orthorhombic PdTiF8 (palladium titanium fluoride) (space group Imm2, orthorhombic)
functional: r²SCAN
magnetization M: 0.00 μB per atom

orthorhombic CNSeCl (space group Pnma, orthorhombic)
functional: PBE+D3
D_calc: 2.60 g/cm3

InAlTeO6 (space group P2)
functional: r²SCAN
magnetization M: 0.00 μB per atom

trigonal Cd3Si8P8Br6 (space group P312, trigonal)
functional: r²SCAN+rVV10
D_calc: 3.46 g/cm3
energy above the lowest-energy combination of other phases: 14 meV/atom
cohesive energy of the solid: 3.66 eV atom⁻¹